{"compound": "EuZnBi2", "space_group": "I4/mmm, no. 139", "method": "r²SCAN+rVV10", "calculated band gap [eV]": 0.00}
{"compound": "Li2YBiI6", "space_group": "P21/m", "method": "r²SCAN+D4", "volume [Å³ per atom]": 36.5}
{"compound": "Y3Fe2O3(BO3)3", "space_group": "R3, no. 146", "method": "r²SCAN+U", "volume [Å³ per atom]": 11.7}
{"compound": "Ti2N2S", "space_group": "P-3m1, no. 164", "method": "DFT-r2SCAN", "magnetic moment [μB per atom]": 0.00}